Calculated properties

Crystal & System & Theory & Remark & Result \\
\hline
InAs (space group F-43m) doped with 2.8×10²⁰ cm⁻³ Se occupying 1.56% of the As sublattice & without spin-orbit coupling, r2SCAN+rVV10 cell size and shape kept as before doping, periodically spaced neutral dopants & r²SCAN & the same calculation in HSE06 missed its lab check; the sampled k-points may miss some valleys & absorption-edge blueshift for the pristine host with as many added electrons and a uniform compensating background 1.287 eV; conductivity effective mass of the undoped host with an equal electron concentration in jellium 0.233 m_0; unscreened ħω_p (undoped host, same electron count, jellium background) 1.28 eV \\
GaAs (space group F-43m) doped with 3.4×10²⁰ cm⁻³ Se occupying 1.56% of the As sublattice & neutral dopants in a periodic supercell, undoped r2SCAN lattice parameters, without SOC & TASK on r2SCAN geometries & the same calculation in HSE06 missed its lab check; the sampled k-points may miss some valleys & absorption-edge blueshift for the pristine host with as many added electrons and a uniform compensating background 0.584 eV; conductivity effective mass of the undoped host with an equal electron concentration in jellium 0.188 m_0; unscreened ħω_p (undoped host, same electron count, jellium background) 1.59 eV \\
Zn-doped GaN (P63mc, 2.08% of Ga sites substituted, 9.2×10²⁰ cm⁻³) & neutral dopants in a periodic supercell, undoped r2SCAN lattice parameters, without SOC & TASK on r2SCAN geometries & the same calculation in HSE06 missed its lab check & Burstein–Moss shift ΔEBM (undoped host, rigid bands, same hole concentration) 0.235 eV; rigid-band m*_opt of the dopant-free host at matched hole concentration 1.41 m_0; unscreened plasma energy of the undoped host in the rigid-band approximation at the same hole concentration 0.946 eV \\
GaN (P63mc) with Ge on 6.25% of the Ga sites (2.7×10²¹ cm⁻³) & periodic array of neutral dopants, at the undoped r2SCAN lattice, no spin-orbit coupling & TASK on r2SCAN geometries & the same calculation in HSE06 missed its lab check & shift of the absorption onset to higher energy on filling the rigid bands of the undoped host with as many electrons 2.227 eV; optical effective mass of the undoped host in the rigid-band approximation at the same electron concentration 0.603 m_0; bare plasma energy for the same number of electrons in the rigid bands of the undoped host 2.51 eV \\
heavily doped Ge (Fd-3m) with In substituting for 0.463% of the host atoms (2.0×10²⁰ cm⁻³) & periodic dopants in charge state q = 0, undoped lattice parameters from r2SCAN, w/o SOC, CB edge taken as Ec(L) & LAK on r2SCAN geometries & the same calculation in HSE06 missed its lab check & Burstein–Moss shift ΔEBM (undoped host, rigid bands, same hole concentration) 0.282 eV; rigid-band m*_opt of the dopant-free host at matched hole concentration 0.268 m_0; unscreened plasma energy of the undoped host in the rigid-band approximation at the same hole concentration 1.02 eV \\
H-doped SnO₂ (P42/mnm, 1.04% of O sites substituted, 5.7×10²⁰ cm⁻³) & neutral dopants in a periodic supercell, undoped r2SCAN lattice parameters, without SOC & TASK on r2SCAN geometries & the same calculation in HSE06 missed its lab check & shift of the absorption onset to higher energy on filling the rigid bands of the undoped host with as many electrons 0.956 eV; optical effective mass of the undoped host in the rigid-band approximation at the same electron concentration 0.358 m_0; bare plasma energy for the same number of electrons in the rigid bands of the undoped host 1.49 eV \\
InAs (F-43m) with Cd on 3.7% of the In sites (6.6×10²⁰ cm⁻³) & periodic array of neutral dopants, at the undoped r2SCAN+rVV10 lattice, no spin-orbit coupling & LAK on r2SCAN geometries & the same calculation in HSE06 missed its lab check & Burstein–Moss shift ΔEBM (undoped host, rigid bands, same hole concentration) 0.382 eV; rigid-band m*_opt of the dopant-free host at matched hole concentration 0.494 m_0; unscreened plasma energy of the undoped host in the rigid-band approximation at the same hole concentration 1.35 eV \\
InP (space group F-43m) doped with 3.1×10²⁰ cm⁻³ Mg occupying 1.56% of the In sublattice & without spin-orbit coupling, r2SCAN+rVV10 cell size and shape kept as before doping, periodically spaced neutral dopants & TASK on r2SCAN geometries & the same calculation in HSE06 missed its lab check & Burstein–Moss shift ΔEBM (undoped host, rigid bands, same hole concentration) 0.213 eV; rigid-band m*_opt of the dopant-free host at matched hole concentration 0.487 m_0; unscreened plasma energy of the undoped host in the rigid-band approximation at the same hole concentration 0.932 eV \\
Zn-substituted InAs (F-43m, In-site dopant fraction 6.25%, dopant concentration 1.1×10²¹ cm⁻³) & without spin-orbit coupling, r2SCAN+rVV10 cell size and shape kept as before doping, periodically spaced neutral dopants & TASK on r2SCAN geometries & the same calculation in HSE06 missed its lab check & upward shift of the absorption onset energy 0.571 eV; hole optical effective mass 0.488 m_0; unscreened plasma energy ħω_p 1.77 eV \\
GaAs (space group F-43m) doped with 8.1×10²⁰ cm⁻³ Be occupying 3.7% of the Ga sublattice & neutral dopants in a periodic supercell, undoped r2SCAN lattice parameters, without SOC & HSE06 on r2SCAN geometries & this method missed its lab check & Burstein–Moss shift ΔEBM (undoped host, rigid bands, same hole concentration) 0.480 eV; rigid-band m*_opt of the dopant-free host at matched hole concentration 0.408 m_0; unscreened plasma energy of the undoped host in the rigid-band approximation at the same hole concentration 1.66 eV \\
GaAs (space group F-43m) doped with 8.1×10²⁰ cm⁻³ Mg occupying 3.7% of the Ga sublattice & neutral dopants in a periodic supercell, undoped r2SCAN lattice parameters, without SOC & HSE06 on r2SCAN geometries & this method missed its lab check & Burstein–Moss shift ΔEBM (undoped host, rigid bands, same hole concentration) 0.480 eV; rigid-band m*_opt of the dopant-free host at matched hole concentration 0.408 m_0; unscreened plasma energy of the undoped host in the rigid-band approximation at the same hole concentration 1.66 eV \\
monoclinic β polymorph of Ga₂O₃ (C2/m) with Ga-site Zr doping (site fraction 8.33%, dopant density 3.2×10²¹/cm³) & ordered array of neutral impurities, 6 nearest-neighbor O, pure host's r2SCAN lattice, spin-orbit coupling neglected & HSE06 on r2SCAN geometries & this method missed its lab check & shift of the absorption onset to higher energy on filling the rigid bands of the undoped host with as many electrons 1.958 eV; optical effective mass of the undoped host in the rigid-band approximation at the same electron concentration 0.564 m_0; bare plasma energy for the same number of electrons in the rigid bands of the undoped host 2.78 eV \\
monoclinic β polymorph of Ga₂O₃ (C2/m) with Ga-site Ge doping (site fraction 8.33%, dopant density 3.2×10²¹/cm³) & ordered array of neutral impurities, 4 nearest-neighbor O, pure host's r2SCAN lattice, local symmetry Cs, spin-orbit coupling neglected & HSE06 on r2SCAN geometries & this method missed its lab check; another form is close in energy, and other methods may prefer it & shift of the absorption onset to higher energy on filling the rigid bands of the undoped host with as many electrons 1.958 eV; optical effective mass of the undoped host in the rigid-band approximation at the same electron concentration 0.564 m_0; bare plasma energy for the same number of electrons in the rigid bands of the undoped host 2.78 eV \\
S-substituted GaAs (F-43m, As-site dopant fraction 6.25%, dopant concentration 1.4×10²¹ cm⁻³) & neutral dopants in a periodic supercell, undoped r2SCAN lattice parameters, without SOC & HSE06 on r2SCAN geometries & this method missed its lab check & shift of the absorption onset to higher energy on filling the rigid bands of the undoped host with as many electrons 0.907 eV; optical effective mass of the undoped host in the rigid-band approximation at the same electron concentration 0.235 m_0; bare plasma energy for the same number of electrons in the rigid bands of the undoped host 2.84 eV \\
GaAs (space group F-43m) doped with 8.1×10²⁰ cm⁻³ S occupying 3.7% of the As sublattice & neutral dopants in a periodic supercell, undoped r2SCAN lattice parameters, without SOC & r²SCAN & the same calculation in HSE06 missed its lab check; the sampled k-points may miss some valleys & absorption-edge blueshift for the pristine host with as many added electrons and a uniform compensating background 0.814 eV; conductivity effective mass of the undoped host with an equal electron concentration in jellium 0.204 m_0; unscreened ħω_p (undoped host, same electron count, jellium background) 2.35 eV \\
InGaZnO₄:Zr (R3m, 25% substitution on the Ga site, [Zr] = 3.1×10²¹ cm⁻³) & crystalline, separate Ga and Zn layers, periodic dopants (q = 0), undoped r2SCAN cell, w/o SOC & TASK on r2SCAN geometries & the same calculation in HSE06 missed its lab check & shift of the absorption onset to higher energy on filling the rigid bands of the undoped host with as many electrons 1.906 eV; optical effective mass of the undoped host in the rigid-band approximation at the same electron concentration 0.655 m_0; bare plasma energy for the same number of electrons in the rigid bands of the undoped host 2.54 eV \\
InAs (F-43m) with Ge on 3.12% of the In sites (5.6×10²⁰ cm⁻³) & periodic array of neutral dopants, at the undoped r2SCAN+rVV10 lattice, no spin-orbit coupling & HSE06 on r2SCAN geometries & this method missed its lab check; the sampled k-points may miss some valleys & absorption-edge blueshift for the pristine host with as many added electrons and a uniform compensating background 1.449 eV; conductivity effective mass of the undoped host with an equal electron concentration in jellium 0.229 m_0; unscreened ħω_p (undoped host, same electron count, jellium background) 1.83 eV \\
InAs (space group F-43m) doped with 6.6×10²⁰ cm⁻³ Be occupying 3.7% of the In sublattice & without spin-orbit coupling, r2SCAN+rVV10 cell size and shape kept as before doping, periodically spaced neutral dopants & LAK on r2SCAN geometries & the same calculation in HSE06 missed its lab check & Burstein–Moss shift ΔEBM (undoped host, rigid bands, same hole concentration) 0.382 eV; rigid-band m*_opt of the dopant-free host at matched hole concentration 0.494 m_0; unscreened plasma energy of the undoped host in the rigid-band approximation at the same hole concentration 1.35 eV \\
Bi-doped Ge (Fd-3m, 3.12 at.% substitutional Bi, 1.4×10²¹ cm⁻³) & periodic dopants in charge state q = 0, undoped lattice parameters from r2SCAN, w/o SOC, CB edge taken as Ec(L) & HSE06 on r2SCAN geometries & this method missed its lab check; the sampled k-points may miss some valleys & absorption-edge blueshift for the pristine host with as many added electrons and a uniform compensating background 0.553 eV; conductivity effective mass of the undoped host with an equal electron concentration in jellium 0.201 m_0; unscreened ħω_p (undoped host, same electron count, jellium background) 3.07 eV \\
InGaZnO4 (R3m) with Hf on 25% of the Ga sites (3.1×10²¹ cm⁻³) & crystal with Ga and Zn in separate layers, periodic array of neutral dopants, at the undoped r2SCAN lattice, no spin-orbit coupling & HSE06 on r2SCAN geometries & this method missed its lab check & shift of the absorption onset to higher energy on filling the rigid bands of the undoped host with as many electrons 2.012 eV; optical effective mass of the undoped host in the rigid-band approximation at the same electron concentration 0.637 m_0; bare plasma energy for the same number of electrons in the rigid bands of the undoped host 2.58 eV \\
heavily doped Ge (Fd-3m) with Ga substituting for 1.56% of the host atoms (6.8×10²⁰ cm⁻³) & periodic dopants in charge state q = 0, undoped lattice parameters from r2SCAN, w/o SOC, CB edge taken as Ec(L) & r²SCAN & the same calculation in HSE06 missed its lab check & upward shift of the absorption onset energy 0.607 eV; hole optical effective mass 0.287 m_0; unscreened plasma energy ħω_p 1.81 eV \\
heavily doped Ge (Fd-3m) with Bi substituting for 0.463% of the host atoms (2.0×10²⁰ cm⁻³) & periodic dopants in charge state q = 0, undoped lattice parameters from r2SCAN, w/o SOC, CB edge taken as Ec(L) & LAK on r2SCAN geometries & the same calculation in HSE06 missed its lab check & shift of the absorption onset to higher energy on filling the rigid bands of the undoped host with as many electrons 0.170 eV; optical effective mass of the undoped host in the rigid-band approximation at the same electron concentration 0.152 m_0; bare plasma energy for the same number of electrons in the rigid bands of the undoped host 1.36 eV \\
InAs (space group F-43m) doped with 5.6×10²⁰ cm⁻³ C occupying 3.12% of the As sublattice & without spin-orbit coupling, r2SCAN+rVV10 cell size and shape kept as before doping, periodically spaced neutral dopants & LAK on r2SCAN geometries & the same calculation in HSE06 missed its lab check & Burstein–Moss shift ΔEBM (undoped host, rigid bands, same hole concentration) 0.353 eV; rigid-band m*_opt of the dopant-free host at matched hole concentration 0.490 m_0; unscreened plasma energy of the undoped host in the rigid-band approximation at the same hole concentration 1.25 eV \\
GaN (P63mc) with Zn on 1.39% of the Ga sites (6.1×10²⁰ cm⁻³) & periodic array of neutral dopants, at the undoped r2SCAN lattice, no spin-orbit coupling & TASK on r2SCAN geometries & the same calculation in HSE06 missed its lab check & upward shift of the absorption onset energy 0.072 eV \\